According to MACE-MPA-0 (machine-learned potential), tetragonal Ba4ClSbTe2 (#139) has a heat of formation of -1.73 eV atom⁻¹.

At the DFT-PBEsol level, Fe5Ga (Cmmm) shows a heat of formation of -0.07 eV atom⁻¹.

According to PET-OMAD-S (machine-learned potential), triclinic ordered AgSn0.5Ge0.5SiP3 (#1) has a heat of formation of -0.05 eV atom⁻¹.

At the PET-OMat-S (machine-learned potential) level, orthorhombic Cu3NiSe8Zn2 (#44) shows a heat of formation of -0.15 eV atom⁻¹.

According to MACE-MPA-0 (machine-learned potential), NbNi8 (I4/mmm) has a heat of formation of -0.13 eV atom⁻¹.

At the BEEF-vdW level, RhCo (P4mm) (remark: doubtful: it includes the strain energy of another functional's geometry) shows a heat of formation of 0.09 eV atom⁻¹.

At the DFT-HSE06 level, CaAlGeO4F (C2/c) shows a heat of formation of -2.82 eV atom⁻¹.

At the DFT-PBEsol level, orthorhombic CGe3Si3Sn (#25) shows a heat of formation of 0.24 eV atom⁻¹.